Computed values

At the rVV10 level, C20H14N2S6 [P21/c] (remark: without LO-TO splitting) shows a top optical phonon of 3108 cm-1.
At the rVV10 level, NbHf2Se2Te4 [No. 156] (remark: without LO-TO splitting) shows a top optical phonon of 218 cm-1.
At the GGA-PBEsol level, U3Si [No. 139] (remark: without LO-TO splitting) shows a top optical phonon of 305 cm-1.
According to SevenNet-l3i5 (machine-learned potential), RbPbGeO3F [No. 187] (remark: without LO-TO splitting) has a top optical phonon of 803 cm-1.